compound & system & method & remark & result \\
\hline
monoclinic HfO2(-111), bare & reaction InMe2* → InMe* + Me* (further dissociation; following InMe3 → InMe2* + Me*; the grafted In is bonded to two O of the surface), 1.31 nm² cell & RPBE//r2SCAN+rVV10 & not checked against measurements & reaction energy 1.34 eV \\
α-cristobalite SiO2(101) with 4.9 single silanols per nm² & reaction O-H* + ZrCp(NMe2)3 → O-Zr(NMe2)3* + CpH (first ligand exchange), 1.63 nm² cell & transition-state theory on HSE06-D3(BJ)//r2SCAN+rVV10 & r2SCAN+rVV10 missed its lab check on barriers; a barrierless path may exist; a higher saddle may lie on the way & log10 of the rate constant of crossing the barrier in s⁻¹ (from the adsorbed state, 100 °C) 2.1; log10 of the rate constant of crossing the barrier in s⁻¹ (from the adsorbed state, 200 °C) 4.5; log10 of the rate constant of crossing the barrier in s⁻¹ (from the adsorbed state, 300 °C) 6.1; log10 of the rate constant of crossing the barrier in s⁻¹ (from the adsorbed state, 400 °C) 7.2 \\
the product complex of the gas-phase silylation Ni(Me-amd)2 + Si2H6 → Ni(Me-amd)(SiH3) + SiH3N(C(CH3)(NCH3))(CH3) & singlet; Me-amd: N,N'-dimethylacetamidinate & PBE0-D3(BJ)//ωB97X-D3(BJ) & not checked against measurements & enthalpy at 298 K relative to the separated reactants -74.4 kJ/mol \\
hydroxylated (-111) surface of monoclinic ZrO2 with 4.5 bridging OH groups per nm² & surface Zr atom (bonded to 6 O, and to C of the adsorbate; 1.8 Å below the adsorbate-free surface's top heavy atom) beside intact adsorbed AlEt3, coverage 0.75 per nm² & r2SCAN ΔSCF on r2SCAN+rVV10 geometries & its lab check passed, but had no case like this; a bond of the surface opens; less sure for a transition metal in a compound & initial-state part of the Zr 3d5/2 shift (relative to the substrate's own line) 0.05 eV \\